{"compound": "film of rhombohedral bismuth telluride (0001) on cubic silicon(100), lattice match 4", "method": "r2SCAN+rVV10", "work of separation [J/m²]": 0.611, "shortest distance across [Å]": 2.64, "interface dipole [eV]": -0.220}
{"compound": "Pnnm FeSe2(101) on I-42d CuGaSe2(101)", "method": "r2SCAN+rVV10", "work of separation [J/m²]": 0.386, "shortest distance across [Å]": 2.31, "interface dipole [eV]": -0.112}
{"compound": "film of orthorhombic iron carbide (010) on rhombohedral boron suboxide (10-11)", "method": "r2SCAN+rVV10", "shortest distance across [Å]": 2.03, "interface dipole [eV]": -0.532}
{"compound": "silicon carbide (110) (F-43m) on a cubic cadmium selenide (110) substrate", "method": "r2SCAN+rVV10 with HSE06 band edges", "valence offset (film less substrate) [eV]": 0.00955, "conduction offset (film less substrate) [eV]": 0.843}
{"compound": "cubic aluminum(111)/trigonal tin disulfide (0001)", "method": "r2SCAN+rVV10 with HSE06 band edges", "remark": "this method failed a lab check: a barrier's change between two metals on one substrate", "electron barrier [eV]": 1.16, "hole barrier [eV]": 1.12}
{"compound": "film of hexagonal beryllium(0001) on titanium disilicide (001) (Fddd)", "method": "r2SCAN+rVV10", "work of separation [J/m²]": 2.80, "shortest distance across [Å]": 2.20, "contact potential [eV]": 1.68}
{"compound": "Al0.875Ga0.125N/Al0.625Ga0.375N on GaN(0001)", "method": "HSE06+SOC", "remark": "this method failed a lab check: barrier for holes", "hole barrier from the first layer into the second [eV]": -0.125}
{"compound": "monoclinic niobium diarsenide (20-1)/cubic xenon(111), lattice match 3", "method": "r2SCAN+rVV10 with HSE06 band edges", "remark": "this method failed a lab check: a barrier's change between two metals on one substrate", "electron barrier [eV]": 3.88, "hole barrier [eV]": 3.09}